compound, space group, case, functional, workfunction [eV]
MgLaPdSi2, "I-4m2, #119", "(100) surface plane, t_film = 12.5 Å", TASK, 3.46